First-principles data

crystal & symmetry & system & method & refractive index at 355 nm, if that lies below the direct gap & birefringence at 355 nm, if that lies below the direct gap \\
\hline
ZnBe$_{4}$(CN$_{2}$)$_{5}$ & I$\bar{4}$ & gap: HSE06, wavelength: 355, thickness: 500 & r2SCAN with independent particles and HSE06's gap, at 355 nm & 2.03 & 0.910 \\
BAsO$_{3}$ & Pna2$_{1}$ & gap: HSE06, wavelength: 355, thickness: 500 & r2SCAN with independent particles and HSE06's gap, at 355 nm & 1.71 & 0.145 \\